Calculated properties

Nb substituting for W next to C substituting for S in free-standing single-layer 2H-WS2 was studied in HSE06 hybrid DFT (remark: not checked against measurements), where its formation energy when neutral (from bcc Nb, graphite, bcc W and α-S) equals 3.40 eV.
an extra Cl atom on the S side of free-standing Janus monolayer WSSe in the 2H phase was studied in HSE06 hybrid DFT (remark: not checked against measurements), where its neutral defect formation energy referenced to Cl2 gas equals 0.76 eV.
free-standing GaSe monolayer with As at the Ga site was studied in HSE06 hybrid DFT (remark: not checked against measurements), where its E_f (q = 0) vs. solid As and solid Ga equals 2.41 eV.
Within rev-vdW-DF2, an adatom of B on free-standing monolayer 2H-MoSe2 (remark: the same atoms are lower as another defect; not checked against measurements) is found to have an E_form of the neutral defect relative to bulk α-B of 3.61 eV.
a single P-for-Se substitution in a freestanding 2H-WSe2 monolayer strained in plane to εxx = εyy = −2% was studied in r²SCAN+rVV10 (remark: depends on the cell's size; a carrier spreads over the cell; a lower bound, as the guest's own compounds aren't counted; not checked against measurements), where its E_f (q = 0), W-rich, μ_P from black P equals 0.68 eV and its E_f (q = 0), Se-rich, μ_P from black P equals 1.47 eV.
Co_Zr in free-standing monolayer 1T-ZrS2 was studied in rev-vdW-DF2 (remark: not checked against measurements), where its formation energy when neutral (from hcp Co and hcp Zr) equals 5.42 eV.
a freestanding TiS3 monolayer with one inner S atom replaced by Cl was studied in rev-vdW-DF2 (remark: depends on the cell's size; a carrier spreads over the cell; a lower bound, as the guest's own compounds aren't counted; not checked against measurements), where its E_form of the neutral defect, Ti-rich, Cl reference: Cl2 gas equals -1.95 eV and its E_form of the neutral defect, S-rich, Cl reference: Cl2 gas equals -0.56 eV.
the outer-site C_N defect in freestanding single-layer MoSi2N4 was studied in r²SCAN+rVV10 (remark: depends on the cell's size; not checked against measurements), where its formation energy when neutral (from graphite and N2 gas) equals 3.58 eV.